First-principles data

1. SnPt2S3Se3 in P3m1, -0.8% biaxial strain parallel to (0001): evGW0@r2SCAN theoretical direct band gap 1.791 eV
2. Ge2SnTiO6 in Fm-3m: HSE06 theoretical direct band gap 3.130 eV
3. Ir3Pt2Al5 in P4/mmm, +2% biaxial strain in the (001) plane, other dimensions held: OFR2 average DOS within approximately ±0.2 eV of the Fermi level 0.258 states/eV per atom, E_strain 16.40 meV per atom, average in-plane normal stress (+ tensile, − compressive) 9.222 GPa
4. Ga6As3Sb2Bi in C2/m: BEEF-vdW average DOS within approximately ±0.4 eV of the Fermi level 0.461 states/eV per atom
5. CH4N2Te in P21212: rVV10 directionally averaged hole effective mass (harmonic mean) 0.862 m₀
6. Fe3Rh in Fm-3m: SevenNet-l3i5 (machine-learned potential) enthalpy of formation -0.10 eV per atom
7. rutile SnO2 in P42/mnm, -1.5% biaxial strain parallel to (100): r2SCAN+rVV10 directionally averaged hole effective mass (harmonic mean) 1.488 m₀, E_strain 4.776 meV per atom, average in-plane normal stress (+ tensile, − compressive) -4.249 GPa
8. ScVTa2O8 in P2, +3% biaxial strain parallel to (001): HSE06 net magnetic moment μ 0.17 μB per atom